Calculated properties

r2SCAN on r2SCAN+rVV10 geometries run on (101) surface of α-cristobalite SiO₂ with a single-silanol density of 4.9 nm⁻², C atom (in C3H7AlO; bonded to 3 H and C; one of 2 alike) of the adsorbed product of the step O-AlMe(OiPr)* + H → O-Al(OiPr)* + CH4 (earlier: AlMe2(OiPr) monomer binds at O-H and loses Me as CH4), θ = 0.61 nm⁻² (remark: the product may have lower forms) finished: Bader atomic charge q(C) in the electronic ground state = 0.01 e, QTAIM charge of C in the presence of the core hole, including the hole's charge = -1.08 e, change in adsorbate Bader electron population from the ground state to the core-hole state (overestimates electron transfer) = 0.07